Computed values

r²SCAN+rVV10 predicts that P42/nmc-phase HfO<sub>2</sub> whose cation sites are 3.12% Y and whose anion sites are 1.56% H (stress-free, one quasi-random Hf31YO63H cell) has a mean atomic charge of Y from Bader analysis of 2.23 e, a mean atomic charge of Hf from Bader analysis of 2.74 e, a mean atomic charge of O from Bader analysis of -1.37 e and a mean atomic charge of H from Bader analysis of -0.65 e.

r²SCAN+rVV10 predicts that Y-substituted Pbca HfO<sub>2</sub> (antipolar orthorhombic), Y/(all cations) = 6.25%, compensating O vacancy site fraction = 1.56% (clamped to the polar phase's (111) plane at -1% biaxial strain, in its own lowest orientation, one quasi-random Hf30Y2O63 cell) has a mean atomic charge of Y from Bader analysis of 2.25 e, a mean atomic charge of Hf from Bader analysis of 2.72 e and a mean atomic charge of O from Bader analysis of -1.37 e.

r²SCAN+rVV10 predicts that tetragonal (P42/nmc) HfO2 with Y on 6.25% of the cation sites and H on 3.12% of the anion sites (stress-free, one quasi-random Hf30Y2O62H2 cell) has a mean atomic charge of Y from Bader analysis of 2.25 e, a mean atomic charge of Hf from Bader analysis of 2.73 e, a mean atomic charge of O from Bader analysis of -1.37 e and a mean atomic charge of H from Bader analysis of -0.63 e.